MACE-MPA-0 (machine-learned potential) gives hcp copper (under biaxial strain of +2% in the (11$\bar{2}$0) plane) a lowest zone-center optical phonon frequency (negative if imaginary) of 89.98 1/cm.
SCAN predicts that tetragonal Na4AsBr (I4/mmm) ((001) in-plane biaxial strain of -1%) has a lowest zone-center optical phonon frequency (negative if imaginary) of 21.38 1/cm.
PBE gives BaNCSCl (P21/m) (+3% uniaxial strain along [010]) a lowest zone-center optical phonon frequency (negative if imaginary) of 56.04 1/cm, a ⟨ε$_∞$⟩ of 3.307 and a n$_{avg}$ (long-wavelength limit, mean over directions) of 1.818.
PBE gives cubic strontium titanium trioxide (Pm$\bar{3}$m, cubic) (under biaxial strain of +0.5% in the (001) plane) a lowest zone-center optical phonon frequency (negative if imaginary) of -162.3 1/cm and a ⟨ε$_∞$⟩ of 6.370. Experiment gives unstrained SrTiO3 (Pm-3m) an electronic permittivity of 6.2 (from n squared).
GFN1-xTB (tight binding) gives orthorhombic Si$_5$CGe$_4$ (Imm2, orthorhombic) a lowest zone-center optical phonon frequency (negative if imaginary) of 74.20 1/cm.
r2SCAN+D3(BJ)-ATM gives monoclinic TiSnTe$_4$ (P2/m, monoclinic) a lowest zone-center optical phonon frequency (negative if imaginary) of 43.62 1/cm.
PBEsol gives Pb2SSe (P3m1) a lowest zone-center optical phonon frequency (negative if imaginary) of 31.62 1/cm.
PBEsol gives rhombohedral calcium titanium trioxide (R3m, rhombohedral) (constrained to the SrTiO$_3$ lattice) a lowest zone-center optical phonon frequency (negative if imaginary) of -44.68 1/cm.
r2SCAN predicts that GaAlPSb (Pmm2) (+2% biaxial strain in the (010) plane, other dimensions held) has a lowest zone-center optical phonon frequency (negative if imaginary) of 86.40 1/cm.
PET-OMAD-S (machine-learned potential) gives SrSnSb (R3) a lowest zone-center optical phonon frequency (negative if imaginary) of -32.90 1/cm.
PBEsol gives ZrGeO4 (Cmmm) a lowest zone-center optical phonon frequency (negative if imaginary) of 122.7 1/cm, a ⟨ε$_∞$⟩ of 4.936 and a n$_{avg}$ (long-wavelength limit, mean over directions) of 2.222.
PBE gives orthorhombic ordered Sn$_{0.5}$Si$_{0.5}$O$_2$ (Cmmm, orthorhombic) (under biaxial strain of +1.6% in the (001) plane) a lowest zone-center optical phonon frequency (negative if imaginary) of 149.0 1/cm.
PBEsol gives γ-CuTi-type TiAg a lowest zone-center optical phonon frequency (negative if imaginary) of 97.82 1/cm.
PBEsol predicts that ZrRuN2 (R-3m) (+2.4% shear strain between [0001] and [1-100]) has a lowest zone-center optical phonon frequency (negative if imaginary) of 124.1 1/cm.
PET-OMat-S (machine-learned potential) predicts that TiCoNi2Si8 (Cmmm) has a lowest zone-center optical phonon frequency (negative if imaginary) of -127.1 1/cm.
PBE gives rhombohedral Ba$_2$LaTaO$_6$ (R$\bar{3}$, rhombohedral) (under biaxial strain of +3% in the (0001) plane) a lowest zone-center optical phonon frequency (negative if imaginary) of 72.48 1/cm.